Calculations on FeGa<sub>2</sub>Se<sub>4</sub> [I-4, #82] with r2SCAN meta-GGA yield a mean Bader charge (Fe) of 0.96 e, a mean Bader charge (Ga) of 1.07 e and a mean Bader charge (Se) of -0.78 e. With r2SCAN meta-GGA, we obtain for La<sub>2</sub>RuP [Amm2, #38] a mean Bader charge (La) of 1.28 e, a mean Bader charge (Ru) of -1.15 e and a mean Bader charge (P) of -1.42 e. With r2SCAN meta-GGA, we obtain for Ba<sub>2</sub>LaPt<sub>4</sub>Sn<sub>3</sub> [P-4m2, #115] a mean Bader charge (Ba) of 1.29 e, a mean Bader charge (La) of 1.43 e, a mean Bader charge (Pt) of -1.25 e and a mean Bader charge (Sn) of 0.34 e. Calculations on C<sub>2</sub>H<sub>3</sub>CdCl<sub>2</sub>N<sub>3</sub>S [P2<sub>1</sub>/c, #14] with r²SCAN+rVV10 yield a mean Bader charge (Cd) of 1.24 e, a mean Bader charge (C) of 0.75 e, a mean Bader charge (N) of -0.97 e, a mean Bader charge (H) of 0.37 e, a mean Bader charge (S) of 0.42 e and a mean Bader charge (Cl) of -0.68 e. Calculations on CaNiO3 [P63mc] with r²SCAN+U yield a mean Bader charge (Ca) of 1.66 e, a mean Bader charge (Ni) of 1.48 e and a mean Bader charge (O) of -1.05 e. With r2SCAN meta-GGA, we obtain for Li<sub>2</sub>B<sub>24</sub>C [P-4n2, #118] a mean Bader charge (Li) of 0.86 e, a mean Bader charge (B) of 0.02 e and a mean Bader charge (C) of -2.26 e. Calculations on RhAl<sub>6</sub>Si<sub>2</sub> [P-62m, #189] with r2SCAN meta-GGA yield a mean Bader charge (Rh) of -4.44 e, a mean Bader charge (Al) of 1.60 e and a mean Bader charge (Si) of -2.57 e. With r2SCAN meta-GGA, we obtain for Y<sub>3</sub>Zn<sub>2</sub>Al<sub>9</sub> [Immm, #71] a mean Bader charge (Y) of 1.49 e, a mean Bader charge (Zn) of -1.06 e and a mean Bader charge (Al) of -0.26 e. With r²SCAN+U, we obtain for CoAu<sub>2</sub>InO<sub>6</sub> [C2/c, #15] a mean Bader charge (Co) of 1.53 e, a mean Bader charge (Au) of 1.22 e, a mean Bader charge (In) of 1.97 e and a mean Bader charge (O) of -0.99 e. Calculations on Ba3Zn2Ge3 [Cmcm] with r2SCAN meta-GGA yield a mean Bader charge (Ba) of 1.17 e, a mean Bader charge (Zn) of -0.10 e and a mean Bader charge (Ge) of -1.11 e. Calculations on Au<sub>14</sub>ZnIn [P4/mmm, #123] with r2SCAN meta-GGA yield a mean Bader charge (Au) of -0.12 e, a mean Bader charge (Zn) of 0.71 e and a mean Bader charge (In) of 0.98 e. Calculations on BaZn<sub>3</sub>Ge<sub>2</sub> [C2/m, #12] with r2SCAN meta-GGA yield a mean Bader charge (Ba) of 1.23 e, a mean Bader charge (Zn) of 0.13 e and a mean Bader charge (Ge) of -0.82 e. With r²SCAN+rVV10, we obtain for Na<sub>2</sub>U<sub>2</sub>HfSe<sub>6</sub> [C2/m, #12] a mean Bader charge (Na) of 0.86 e, a mean Bader charge (U) of 1.83 e, a mean Bader charge (Hf) of 2.06 e and a mean Bader charge (Se) of -1.24 e. Calculations on LaAuO2 [Immm] with r2SCAN meta-GGA yield a mean Bader charge (La) of 2.13 e, a mean Bader charge (Au) of 0.30 e and a mean Bader charge (O) of -1.22 e. Calculations on Ba<sub>3</sub>SrY<sub>8</sub>Cu<sub>4</sub>O<sub>20</sub> [Pm, #6] with r²SCAN+U yield a mean Bader charge (Ba) of 1.54 e, a mean Bader charge (Sr) of 1.62 e, a mean Bader charge (Y) of 2.19 e, a mean Bader charge (Cu) of 1.07 e and a mean Bader charge (O) of -1.40 e. Calculations on Ba<sub>3</sub>CaRh<sub>2</sub>O<sub>9</sub> [C2/c, #15] with r2SCAN meta-GGA yield a mean Bader charge (Ba) of 1.62 e, a mean Bader charge (Ca) of 1.55 e, a mean Bader charge (Rh) of 1.77 e and a mean Bader charge (O) of -1.10 e.